Simulation summary

r²SCAN+rVV10 predicts that acetic acid adsorbed on bare cubic TaN(100), distorted (coverage 0.65 per nm², intact) (remark: the thin slab distorts; the surface is metastable, as it has a lower form; at best metastable, as a reacted form is lower in r2SCAN+rVV10) has a shortest bond length between an O atom of the adsorbate and an Ta atom of the surface of 2.08 Å, a shortest bond length between an C atom of the adsorbate and an N atom of the surface of 1.47 Å, a largest change in C–O bond distance upon adsorption of 0.201 Å, a largest change in C–H bond distance upon adsorption of 0.006 Å and a largest-magnitude change in C-C bond length on adsorption (signed) of 0.005 Å.